First-principles data

We ran r2SCAN+rVV10 on CsTi3SnBi3 (#166) and found that its E_f is -0.4 eV per atom.

When Fe3Pd (#225) is calculated with r2SCAN, the shear modulus is 68 GPa and the Young's modulus of elasticity is 180 GPa.